A Ga atom (bonded to 4 O; 3.88 Å from the defect) at an O vacancy (charge 0; the missing O was bonded to 1 In and 2 Ga; nearest metals Ga at 1.5 Å, In at 1.7 Å, Ga at 2.5 Å, Zn at 3.3 Å and In at 3.4 Å) in amorphous InGaZnO4 of low density (5.53 g/cm³) was studied in HSE06 on r2SCAN geometries (remark: such values missed their lab check; a learned potential made the glass), where its gallium-71 quadrupolar coupling C_Q equals 19.2 MHz.